DFT results

amorphous InGaZnO4 (cooled at 270 K/ps), O atom (neighbours Ga at 1.91 Å (which has 5 O), Ga at 1.91 Å (5 O), In at 2.20 Å (5 O); 3.59 Å from the defect) at an O vacancy holding one H (charge -1; as H on metal; the missing O was bonded to 2 In and 1 Ga; nearest metals Zn at 1.5 Å, In at 1.9 Å, Zn at 2.1 Å, Zn at 2.6 Å and Ga at 3.0 Å) by r2SCAN (remark: not checked against measurements; a learned potential made the glass; metals trap two of the electrons, and in HSE06 such forms are almost never as stable as charge +1; includes a lasting rearrangement of the glass; without the cell's charged background, about 0.2 eV higher per unit of positive charge; with the core hole its sign may differ) => ΔEB(O 1s, initial state) with respect to the pristine-film O average -0.28 eV, O 1s binding energy shift in the initial-state approximation, relative to the same atom without the defect -0.56 eV